DFT results

crystal	space group	functional	remark	result
SrZrAg2Zn2	P-3m1	PBEsol	without LO-TO splitting	highest Γ-point phonon frequency 188 1/cm
hexagonal MoZrHfN₃	P6₃mc	optB88-vdW	doubtful: it includes the strain energy of another functional's geometry	heat of formation -1.4 eV per atom